First-principles data

At the r2SCAN, against HSE06's band edges level, scandium-site chromium (Cr_Sc) in wolframite-type ScTaO4 shows a donor level below the CBM of 4.06 eV, an acceptor ionization energy of 4.66 eV, a deepest defect level measured from the nearest band edge of 1.74 eV, a defect emission peak energy of 3.21 eV and a classical energy barrier to non-radiative capture at the defect of 3.06 eV.
According to a hydrogen-like model (on r2SCAN+rVV10's band mass), magnesium at an interstitial site (Mg_i) in Cd7ZnTe8 [F-43m, no. 216] (remark: a hydrogen-like estimate) has a donor level below the CBM of 0.01 eV and a deepest defect level measured from the nearest band edge of 0.06 eV.
At the r2SCAN+rVV10, against HSE06's band edges level, silicon-site vanadium in CdI2-type SiS2 shows a donor level below the CBM of 1.67 eV, an acceptor ionization energy of 1.08 eV and a deepest defect level measured from the nearest band edge of 1.08 eV.
According to a hydrogen-like model (on r2SCAN's band mass), hydrogen at an interstitial site (H_i) in CuHg2AlSe4 [I-4, no. 82] (remark: a hydrogen-like estimate) has a donor level below the CBM of 0.00 eV and a deepest defect level measured from the nearest band edge of 0.00 eV.
At the r2SCAN, against HSE06's band edges level, aluminum-site manganese (Mn_Al) in Ga3AlP4 [I-42m, no. 121] shows a donor level below the CBM of 1.99 eV, an acceptor ionization energy of 0.76 eV and a deepest defect level measured from the nearest band edge of 0.76 eV.
According to a hydrogen-like model (on r2SCAN's band mass), gallium at an interstitial site (Ga_i) in Cd5ZnO6 [C2/m, no. 12] (remark: a hydrogen-like estimate) has a donor level below the CBM of 0.00 eV and a deepest defect level measured from the nearest band edge of 0.04 eV.
According to r2SCAN, against HSE06's band edges, magnesium at an interstitial site (Mg_i) in Y3IrO6 [R-3, no. 148] has a donor level below the CBM of 3.15 eV and an acceptor ionization energy of 2.04 eV.
According to a hydrogen-like model (on r2SCAN's band mass), gold at an interstitial site (Au_i) in PdGe64 [R-3m, no. 166] (remark: a hydrogen-like estimate) has a donor level below the CBM of 0.00 eV and a deepest defect level measured from the nearest band edge of 0.00 eV.
According to r2SCAN+rVV10, against HSE06's band edges, phosphorus at an interstitial site (P_i) in Ga7Te10 [R32, no. 155] has a donor level below the CBM of 0.95 eV, an acceptor ionization energy of 0.64 eV and a deepest defect level measured from the nearest band edge of 0.64 eV.
At the r2SCAN+rVV10, against HSE06's band edges level, sulfur-site antimony (Sb_S) in C5H7ON3S·3H2O [P-1, no. 2] shows a donor level below the CBM of 3.00 eV, an acceptor ionization energy of 2.84 eV, a deepest defect level measured from the nearest band edge of 1.36 eV, a defect emission peak energy of 2.38 eV and a classical energy barrier to non-radiative capture at the defect of 3.10 eV.
According to r2SCAN, against HSE06's band edges, a manganese substitutional (Mn_Si) in Si has a donor level below the CBM of 0.86 eV, an acceptor ionization energy of 0.83 eV and a deepest defect level measured from the nearest band edge of 0.31 eV.
At the r2SCAN, against HSE06's band edges level, niobium-site hafnium (Hf_Nb) in Li4Ta3NbO12 [R3, no. 146] shows a donor level below the CBM of 4.26 eV, an acceptor ionization energy of 1.05 eV and a deepest defect level measured from the nearest band edge of 1.05 eV.